{"compound": "TaVN2", "space_group": "#187", "system": "at 12 GPa", "method": "DFT (r2SCAN)", "change in volume [%]": -3.206}
{"compound": "Cu4InBi", "space_group": "P-6m2", "system": "at 4 GPa", "method": "DFT (r2SCAN)", "change in volume [%]": -4.236}
{"compound": "Mg3ZnO4", "space_group": "#123", "system": "at 10 GPa", "method": "DFT (PBEsol)", "change in volume [%]": -5.183}
{"compound": "Co2PdPtCu4", "space_group": "#99", "system": "at 10 GPa", "method": "DFT (PBE)", "change in volume [%]": -5.206}
{"compound": "RuNbN2", "space_group": "#156", "system": "at 3 GPa", "method": "DFT (PBE)", "change in volume [%]": -1.335}
{"compound": "CuSbCl2I2", "space_group": "#156", "system": "at 2 GPa", "method": "PBE+D3(BJ)", "change in volume [%]": -6.215}
{"compound": "1T-SnSe2", "space_group": "P-3m1", "system": "at 2 GPa", "method": "PBE+D3(BJ)", "change in volume [%]": -5.136}
{"compound": "NbBGe2", "space_group": "#160", "system": "at 10 GPa", "method": "DFT (PBEsol)", "change in volume [%]": -6.660}
{"compound": "La2RuAlO6", "space_group": "P4/mmm", "system": "at 8 GPa", "method": "DFT (PBEsol)", "change in volume [%]": -3.429}
{"compound": "NaPSeTe", "space_group": "#156", "system": "at 4.5 GPa", "method": "DFT (PBEsol)", "change in volume [%]": -11.38}
{"compound": "Ba2ZrSnO6", "space_group": "#123", "system": "at 6 GPa", "method": "DFT (PBE)", "change in volume [%]": -3.767}
{"compound": "Ba2BiTaO6", "space_group": "#123", "system": "at 4 GPa", "method": "DFT (PBE)", "change in volume [%]": -3.072}